Task: estimate the r²SCAN+rVV10 result for the reaction O-H* + ZnEt2 → O-ZnEt* + C2H6 (first ligand exchange) on amorphous InGaZnO4 with 6.9 OH per nm² (1.16 nm² cell) (remark: not checked against measurements; one patch of a glass that a learned potential made).
Answer: adsorption energy before reaction (negative if bound) -1.31 eV, reaction energy from separated reactants to separated products -1.50 eV, energy change from the separated reactants to the separated products, at the energetically preferred site found -1.71 eV, reaction energy to the adsorbed product state, referenced to the separated reactants, before desorption -1.88 eV and product desorption energy 0.38 eV

Q: What does HSE06 ΔSCF on r²SCAN+rVV10 geometries give for a C atom (in C3H9O3Si; bonded to 2 H, O and Si) of the adsorbed product of the step O-SiMe3* + O3 → O-SiMe2(CH2-OOOH)* (earlier: SiMe3(NMe2) binds at O-H and loses NMe2 as HNMe2) on (101) face of alpha-cristobalite SiO2 carrying 4.9 hydroxyls per square nanometre as single silanols (surface coverage 0.61 nm⁻²) (remark: its lab check passed, but had no case like this; the product may have lower forms)?
A: The C 1s core-level binding energy (CLBE, from the surface's pre-adsorption vacuum level, aligned to one measured peak) is 291.44 eV.